| compound | system | method | remark | initial-state O 1s binding energy relative to the average for oxygen in the defect-free film [eV] | defect-induced initial-state shift in the O 1s binding energy of the same atom [eV] |
|---|---|---|---|---|---|
| a-In-Ga-O (cation ratio In:Ga = 1:2) | O atom (bonded to 1 In and 2 Ga; 2.85 Å from the defect) at an O vacancy (charge +2; the missing O was bonded to 1 In and 2 Ga; nearest metals In at 1.9 Å, Ga at 2.0 Å, Ga at 2.1 Å, In at 3.3 Å and In at 3.4 Å) | r2SCAN | not checked against measurements; a learned potential made the glass; includes a lasting rearrangement of the glass; without the cell's charged background, about 0.2 eV higher per unit of positive charge; with the core hole its sign may differ | -0.56 | 0.22 |
| amorphous InGaZnO4 | O atom (of a hydroxyl; neighbours Zn at 1.97 Å (which has 4 O), Zn at 2.10 Å (5 O), In at 2.18 Å (6 O); H at 0.993 Å; 0.99 Å from the defect) at interstitial H (charge -1; as a hydroxyl; nearest metals Zn at 2.4 Å, Zn at 2.5 Å, Zn at 2.6 Å, In at 2.6 Å and Ga at 2.8 Å) | r2SCAN | not checked against measurements; a learned potential made the glass; it may ionize in a larger cell; metals trap two of the electrons, and in HSE06 such forms are almost never as stable as charge +1; without the cell's charged background, about 0.2 eV higher per unit of positive charge; with the core hole its sign may differ | 0.94 | 0.61 |
| amorphous oxide with a metal composition of In:Ga:Zn = 2:1:2 | O atom (bonded to 2 In and 2 Zn; 3.28 Å from the defect) at an O vacancy holding one H (charge -1; as H on metal; the missing O was bonded to 2 In and 2 Zn; nearest metals Zn at 2.0 Å, In at 2.1 Å, In at 2.3 Å, Zn at 2.4 Å and Ga at 2.7 Å) | r2SCAN | not checked against measurements; a learned potential made the glass; it may ionize in a larger cell; metals trap two of the electrons, and in HSE06 such forms are almost never as stable as charge +1; without the cell's charged background, about 0.2 eV higher per unit of positive charge; with the core hole its sign may differ | 0.10 | -0.06 |
| amorphous oxide with a metal composition of In:Ga:Zn = 3:1:2 | O atom (neighbours Zn at 1.96 Å (which has 4 O), Zn at 1.97 Å (4 O), In at 2.21 Å (6 O), Zn at 2.27 Å (5 O); 2.59 Å from the defect) at interstitial H (charge -1; as H on metal; nearest metals Ga at 1.6 Å, Zn at 2.1 Å, In at 3.1 Å, Zn at 3.2 Å and In at 3.3 Å) | r2SCAN | not checked against measurements; a learned potential made the glass; usually not the lowest form at this charge; includes a lasting rearrangement of the glass; without the cell's charged background, about 0.2 eV higher per unit of positive charge; with the core hole its sign may differ | -0.46 | -0.81 |
| a-In-Zn-O (cation ratio In:Zn = 1:2) | O atom (bonded to 1 In and 3 Zn; 2.84 Å from the defect) at an O vacancy (charge 0; the missing O was bonded to 1 In and 3 Zn; nearest metals In at 1.9 Å, Zn at 2.0 Å, Zn at 2.5 Å, Zn at 2.6 Å and Zn at 3.3 Å) | r2SCAN | not checked against measurements; a learned potential made the glass; the structure isn't a minimum in HSE06; includes a lasting rearrangement of the glass; with the core hole its sign may differ | 0.41 | 0.06 |
| amorphous In-Ga oxide (In:Ga = 3:1) | O atom (bonded to 4 In; 2.88 Å from the defect) at an O vacancy (charge 0; the missing O was bonded to 3 In; nearest metals In at 1.8 Å, In at 2.2 Å, In at 2.3 Å, In at 2.8 Å and Ga at 3.8 Å) | r2SCAN | not checked against measurements; a learned potential made the glass; with the core hole its sign may differ | 0.37 | 0.00 |
| amorphous oxide with a metal composition of In:Ga:Zn = 3:1:1 | O atom (bonded to 2 In and 1 Zn; 3.30 Å from the defect) at an O vacancy (charge 0; the missing O was bonded to 3 In; nearest metals In at 1.7 Å, In at 2.0 Å, In at 2.6 Å, Zn at 3.3 Å and In at 3.6 Å) | r2SCAN | not checked against measurements; a learned potential made the glass; with the core hole its sign may differ | -0.26 | 0.04 |
| amorphous oxide with a metal composition of In:Ga:Zn = 2:1:3 | O atom (bonded to 4 In; 3.80 Å from the defect) at an O vacancy (charge +2; the missing O was bonded to 2 In and 1 Zn; nearest metals Zn at 2.1 Å, In at 2.2 Å, In at 2.3 Å, In at 3.3 Å and Zn at 3.5 Å) | r2SCAN | not checked against measurements; a learned potential made the glass; without the cell's charged background, about 0.2 eV higher per unit of positive charge; with the core hole its sign may differ | 0.04 | -0.02 |